First-principles data

Mo on the Nb site in Nb2O14S3 (space group Pna21, #33) (site 4a at 0.06 0.12 0, in the growth that favours it most) was studied in r2SCAN with HSE06 band edges (remark: Its formation energy is below zero at every Fermi level, so either the crystal takes up this defect in bulk, or a competing phase that would limit it isn't listed), where its energy of defect formation with the Fermi level at the gap centre equals -0.25 eV. Interstitial H in Ba3SiO5 (space group I4/mcm) (in the growth that favours it most) was studied in r2SCAN with HSE06 band edges, where its energy of defect formation with the Fermi level at the gap centre equals 0.98 eV. Interstitial Ti in Bi2Ti4O11 (space group C2/c) (in the growth that favours it most) was studied in r2SCAN with HSE06 band edges (remark: further charges may be stable), where its energy of defect formation with the Fermi level at the gap centre equals -0.16 eV. Al on Ti's site in Ba2TiO4 (space group P21/c) (in the growth that favours it most) was studied in r2SCAN with HSE06 band edges (remark: further charges may be stable), where its energy of defect formation with the Fermi level at the gap centre equals -0.51 eV. Within r2SCAN with HSE06 band edges, Cl on the O site in BeO3Zn2 (space group Imm2, #44) (site 2b at 0 0.5 0.3, in the growth that favours it most) (remark: further charges may be stable) is found to have an energy of defect formation with the Fermi level at the gap centre of 0.20 eV. Within r2SCAN with HSE06 band edges, Eu on the Bi site in Bi2O2Se3Sr2 (space group C2/m, #12) (in the growth that favours it most) is found to have an energy of defect formation with the Fermi level at the gap centre of 0.59 eV. Within r2SCAN with HSE06 band edges, Fe on Zr's site in Sr2ZrO4 (space group Pbam) (in the growth that favours it most) (remark: further charges may be stable) is found to have an energy of defect formation with the Fermi level at the gap centre of 0.81 eV. The O self-interstitial in Ba3O6PtZn (space group R-3c, #167) (in the growth that favours it most) was studied in r2SCAN with HSE06 band edges, where its energy of defect formation with the Fermi level at the gap centre equals 1.31 eV. Gd on the Hg site in Hg2MgS3 (space group Imm2, #44) (in the growth that favours it most) was studied in r2SCAN+rVV10 with HSE06 band edges, where its energy of defect formation with the Fermi level at the gap centre equals 0.72 eV. The In self-interstitial in InO4V-V (in the growth that favours it most) was studied in r2SCAN with HSE06 band edges (remark: further charges may be stable), where its energy of defect formation with the Fermi level at the gap centre equals 0.55 eV. Within r2SCAN with HSE06 band edges, a Sn-on-Sb antisite defect in AlO6SbSn (space group P-31c, #163) (in the growth that favours it most) (remark: further charges may be stable) is found to have an energy of defect formation with the Fermi level at the gap centre of 1.59 eV. Within r2SCAN with HSE06 band edges, a Ca-on-Zr antisite defect in Ca3HfN6Zr2 (space group C2/m, #12) (in the growth that favours it most) (remark: further charges may be stable) is found to have an energy of defect formation with the Fermi level at the gap centre of 1.22 eV. Interstitial Ba in BaIn2O4 (space group P21/c) (in the growth that favours it most) was studied in r2SCAN with HSE06 band edges (remark: further charges may be stable), where its energy of defect formation with the Fermi level at the gap centre equals 1.94 eV. Al on the Si site in HT-clinoenstatite MgO3Si (in the growth that favours it most) was studied in r2SCAN with HSE06 band edges, where its energy of defect formation with the Fermi level at the gap centre equals 0.60 eV. Ti on the Ta site in double perovskite InO6Sr2Ta (in the growth that favours it most) was studied in r2SCAN with HSE06 band edges (remark: further charges may be stable), where its energy of defect formation with the Fermi level at the gap centre equals -0.24 eV. Co on the Te site in BBi3O9Te (space group P63, #173) (in the growth that favours it most) was studied in r2SCAN with HSE06 band edges (remark: further charges may be stable), where its energy of defect formation with the Fermi level at the gap centre equals 1.29 eV. A S-on-O antisite defect in La3NOS2 (space group C2/m, #12) (in the growth that favours it most) was studied in r2SCAN with HSE06 band edges, where its energy of defect formation with the Fermi level at the gap centre equals 1.18 eV. Within r2SCAN with HSE06 band edges, an O monovacancy in KNb3O8 (space group Cmcm, #63) (site 8f at 0 0.3 0.59, in the growth that favours it most) (remark: further charges may be stable) is found to have an energy of defect formation with the Fermi level at the gap centre of -0.87 eV. Within r2SCAN with HSE06 band edges, Nb on the vanadium site in O5V2 (space group Cc, #9) (site 4a at 0.2 0.27 0.71, in the growth that favours it most) is found to have an energy of defect formation with the Fermi level at the gap centre of 0.46 eV. The Bi self-interstitial in Bi2CaO4 (space group C2/m, #12) (in the growth that favours it most) was studied in r2SCAN with HSE06 band edges (remark: further charges may be stable), where its energy of defect formation with the Fermi level at the gap centre equals 0.35 eV. Within r2SCAN with HSE06 band edges, Mn on the Zn site in GaInO4Zn (space group R3m, #160) (in the growth that favours it most) is found to have an energy of defect formation with the Fermi level at the gap centre of -0.93 eV. Nb on the Hf site in F5HfRb (space group Cmce, #64) (in the growth that favours it most) was studied in r2SCAN with HSE06 band edges, where its energy of defect formation with the Fermi level at the gap centre equals -0.57 eV. Within r2SCAN+rVV10 with HSE06 band edges, a Se-on-Ge antisite defect in Ge8SeTe7 (space group R3m, #160) (site 3a at 0 0 0.5, in the growth that favours it most) is found to have an energy of defect formation with the Fermi level at the gap centre of 1.04 eV. Within r2SCAN with HSE06 band edges, a Ge-on-Al antisite defect in topaz-type Al2F2GeO4 (in the growth that favours it most) is found to have an energy of defect formation with the Fermi level at the gap centre of 0.31 eV.